{"compound": "AsP", "system": "Ge substituting for As in a sheet, 25% Ge", "method": "HSEsol", "workfunction [eV]": 5.3}
{"compound": "RuPdZnGa(110) surface", "space_group": "F-43m", "system": "8.5-Å-thick slab", "method": "r²SCAN", "workfunction [eV]": 4.7}